Relaxed structures from a DFT study of a free-standing (010) film of 4 cation layers cut from polar orthorhombic (Pca21) Hf0.5Zr0.5O2; polar axis c, Hf and Zr in alternate planes, with 2 H2O taken up on each face per 27 Å² cell

They can include metastable forms, forms that only their symmetry keeps from distorting, and reference structures, such as a clean host or a free molecule. Many lattices were held, and may come from another functional. Learned potentials proposed many of the starting structures, and made any amorphous part.

A film (8 H, 4 Hf, 20 O and 4 Zr atoms), relaxed in r2SCAN+rVV10:
36
Lattice="5.0614 0 0 -0.0189 5.2481 0 0 0 25.5" pbc="T T F"
H 4.864 3.655 7.025
H 2.293 4.24 7.033
H 4.187 0.42 7.317
H 1.649 2.152 7.282
O 3.991 3.281 7.254
O 1.435 4.619 7.29
O 4.331 0.633 8.244
O 1.784 1.999 8.222
Hf 1.213 0.168 9.105
Zr 3.746 2.508 9.081
O 5.045 3.887 10.026
O 2.498 4.036 10.019
O 2.483 1.3 10.466
O 5.031 1.376 10.462
Hf 1.254 2.814 11.399
Zr 3.772 5.112 11.407
O 3.137 3.284 12.334
O 0.615 4.588 12.362
O 0.625 1.964 13.138
O 3.147 0.661 13.166
Hf 1.263 0.191 14.101
Zr 3.782 2.488 14.093
O 2.474 3.924 15.034
O 5.022 4.001 15.038
O 5.055 1.263 15.475
O 2.508 1.412 15.481
Hf 1.204 2.792 16.395
Zr 3.737 5.132 16.419
O 4.322 3.257 17.256
O 1.775 4.624 17.278
O 4.001 0.657 18.246
O 1.445 1.996 18.211
H 4.178 3.044 18.183
H 1.64 4.777 18.218
H 4.874 1.032 18.475
H 2.303 1.617 18.467

A film (8 H, 4 Hf, 20 O and 4 Zr atoms), relaxed in r2SCAN+rVV10:
36
Lattice="5.0614 0 0 -0.0189 5.2481 0 0 0 25.5" pbc="T T F"
H 3.215 3.714 6.982
H 0.743 4.174 6.978
H 1.582 2.146 7.348
O 4.024 3.267 7.297
O 1.524 4.631 7.335
H 4.11 0.377 7.391
O 4.301 0.621 8.301
O 1.746 1.995 8.283
Zr 3.732 2.499 9.127
Hf 1.201 0.155 9.154
O 5.041 3.874 10.075
O 2.495 4.028 10.072
O 2.484 1.298 10.509
O 5.032 1.358 10.507
Hf 1.249 2.802 11.446
Zr 3.769 5.103 11.455
O 3.132 3.274 12.383
O 0.61 4.577 12.41
O 3.139 0.651 13.212
O 0.617 1.953 13.184
Hf 1.257 0.179 14.149
Zr 3.775 2.477 14.14
O 2.467 3.913 15.081
O 5.015 3.989 15.085
O 5.048 1.251 15.521
O 2.501 1.401 15.528
Hf 1.197 2.78 16.442
Zr 3.73 5.12 16.465
O 4.315 3.246 17.303
O 1.767 4.613 17.324
H 4.17 3.032 18.229
O 3.993 0.647 18.292
O 1.437 1.985 18.258
H 1.632 4.767 18.264
H 4.866 1.021 18.522
H 2.296 1.606 18.514
